rev-vdW-DF2 predicts that AlH(CH3)2 on Me-amd-precovered Al/Sc-terminated Al3Sc(111) (2.5 Me-amd/nm²) (2.03 nm² cell, Me-amd: N,N'-dimethylacetamidinate) has a shortest bond from adsorbate Al to surface Al of 2.73 Å, a smallest bond length between Al of the adsorbate and Sc of the surface of 2.94 Å, a smallest bond length between C of the adsorbate and Sc of the surface of 2.81 Å, a smallest bond length between H of the adsorbate and Al of the surface of 1.78 Å, a largest Al-C bond length inside the adsorbate of 2.01 Å and a d_Al–H of the adsorbed species of 1.78 Å.
ωB97X-D3(BJ) gives the formation of MoCl3 and GeH3Cl from MoCl4 and GeH3 via gas-phase abstraction an entropy change of the reaction at 298 K and 1 bar of 6.9 J/(mol K) and a ZPE contribution to the enthalpy of reaction of 7.9 kJ mol⁻¹.
HSE06-D3//r2SCAN+rVV10 predicts that AlMe2(OiPr) adsorbed on chlorinated monoclinic HfO2(-111), with 2.3 terminal Cl and 6.9 bridging Cl per nm² (non-dissociative adsorption, θ = 0.76 nm⁻²) (remark: not checked against measurements; counts from the monomer, though the vapour can be largely dimers) has an E_slab+ads − E_slab − E_ads,free of -0.98 eV.
r2SCAN predicts that substitutional Ba in diamond cubic silicon (off-site Ba, q = +1, total spin moment 1 μ_B) has an off-center displacement of Ba of 0.91 Å.
r2SCAN gives an O atom (bonded to 2 In and 2 Ga; 2.54 Å from the defect) at an O vacancy (charge 0; the missing O was bonded to 2 In and 1 Ga; nearest metals In at 1.5 Å, In at 1.8 Å, Ga at 2.2 Å, In at 3.6 Å and Ga at 3.7 Å) in amorphous In-Ga-Zn oxide (In:Ga:Zn = 3:2:1) (remark: such values missed their lab check; a learned potential made the glass; the structure isn't a minimum in HSE06) a ¹⁷O QCC (C_Q) of 2.70 MHz and a quadrupolar asymmetry parameter η_Q of 0.53.
harmonic transition-state theory on optB88-vdW//rev-vdW-DF2 predicts that CH3CH2I* dissociation to C2H5* + I* on CH2CHCHCH2/Mo(110) with 1.8 CH2CHCHCH2 species/nm² (lateral cell area: 1.12 nm²) (remark: the same calculation in rev-vdW-DF2 missed its lab check on clean surfaces' barriers; the layer has a lower arrangement that the search missed; any barrier to entering the layer is left out; the saddle is mainly another motion than the bond's breaking; further bonds break past the saddle) has a log10 of the reactive uptake coefficient at 300 °C, excluding site blocking by the layer of 0.0.
PBE0-D3(BJ)//ωB97X-D3(BJ) predicts that the gas-phase protolysis Mo(OH)Cl4 + H2O → Mo(OH)2Cl3 + HCl (remark: the same calculation in ωB97M-V missed its lab check on activation energies) has a ΔH‡ (298 K, doublet path, vs. separated reactants) of 3.2 kJ mol⁻¹.
r2SCAN+rVV10 on rescaled r2SCAN geometries predicts that an interstitial He atom in trinickel aluminide (Ni3Al) (space group Pm-3m) (He partial pressure 1 bar, compound phases not considered) (remark: not checked against measurements; run without spin, though r2SCAN would give the crystal moments) has a log₁₀ solubility of He (He/host atomic ratio) at 100 °C of -65.0, a log₁₀ solubility of He (He/host atomic ratio) at 400 °C of -38.7 and a log₁₀ solubility of He (He/host atomic ratio) at 800 °C of -26.4.
DD-RSH-CAM predicts that Sc-site Au in cubic scandium oxide (24d site, 6-fold O coordination, mean distance 2.12 Å) (remark: spin-orbit coupling matters here, and is left out; less sure for a partly filled d or f shell; the carriers may be the host's own; a charge may not be stable; the host's gap may be too wide) has an E(2+/+) - E_VBM of 1.61 eV and an E_CBM - E(2+/+) of 5.66 eV.
rev-vdW-DF2 with HSE06 band edges gives interstitial Ag in rock-salt PbSe (space group Fm-3m) (with the pure elements as reservoirs) (remark: a lower state may be missing; not checked against measurements) a formation energy with the Fermi level at midgap of 1.14 eV and a most stable charge state with the Fermi level at midgap of 1 e.
transition-state theory with Eckart tunneling on PW6B95-D3(BJ)//ωB97X-D3(BJ) predicts that the gas-phase ligand exchange Rh(hfac)(CO)2 + SiH2I2 → RhI(CO)2 + SiH2IOC(CF3)(CHC(CF3)(O)) (hfac: hexafluoroacetylacetonate) (remark: not checked against measurements) has a log10 k at 100 °C (high-pressure limit, k in cm³ molecule⁻¹ s⁻¹) of -24.9, a log10 k at 200 °C (high-pressure limit, k in cm³ molecule⁻¹ s⁻¹) of -23.1, a log10 k at 300 °C (high-pressure limit, k in cm³ molecule⁻¹ s⁻¹) of -21.8 and a log10 k at 400 °C (high-pressure limit, k in cm³ molecule⁻¹ s⁻¹) of -21.0.
PBEsol on r2SCAN geometries gives Zn dissolved in purple plague (AuAl2) (space group Fm-3m) (Δμ_i ≤ 0 and vacancy E_f ≥ 0 as the only bounds on the rich limits, no limits from other compounds) (remark: the same calculation in r2SCAN missed its lab check) an equilibrium activation energy for diffusion by the Al vacancy mechanism, relative to its most stable site (Au-rich limit) of 2.19 eV and an activation energy for Al-vacancy-mediated diffusion at equilibrium under Al-rich conditions, referenced to the most stable site of 3.22 eV.
r2SCAN predicts that interstitial O near the interface of Si2N2O on Si(001) (1.8 Å into the Si from interface 2, bonded to 2 Si at charge 0, bonded to 2 Si at charge -2) (remark: one site in one model; the same calculation in HSE06 missed its lab check) has a disproportionation energy U_eff for 2 D^q → D^(q+1) + D^(q−1), q = -1 of -2.78 eV.
r2SCAN gives the 48 In atoms in amorphous In-Zn oxide (In:Zn = 2:1) (defect-free, quenched sample 3) (remark: not checked against measurements; a learned potential made the glass) a std dev of initial-state ΔBE(In 1s) over atomic sites of 0.30 eV, a most negative In 1s core-level binding-energy shift from the average (initial-state approximation) of -0.78 eV and a largest upward shift of the In 1s core-level binding energy from its site-averaged value (initial-state model) of 0.48 eV.
BEEF-vdW on rev-vdW-DF2 geometries predicts that an ordered monolayer of the alcohol C8H18O (R-OH → RO* + ½ H2, R = octyl) on bare (110) surface of NiAl (surface density 4.33 molecules per nm², 1 in each cell) (remark: not checked against measurements) has an average reaction energy per adsorbate (uncoated surface and gas as reference, negative = favourable) of -1.24 eV and a work function Φ of the uncoated substrate of 4.90 eV.
r2SCAN-D4/SMD//B3LYP-D4 predicts that the aqueous cleavage of the Si-N bond of Si(OSi(OH)3)(OH)2-NHSiH3 (a cluster model of nitride with silica on it) by H2PO4⁻ (associative pathway, 3 additional explicit waters, etchant concentration 1 mol/L) (remark: this method missed its lab check; ωB97M-V's Si-N barriers are far below those from measured etch rates) has a Δ‡G at 25 °C (greatest increase from the reactants or any preceding local minimum) of 43.4 kJ mol⁻¹ and a lg(k/s⁻¹) per bond from Eyring theory at 25 °C and c(etchant) = 1 mol/L of 5.2.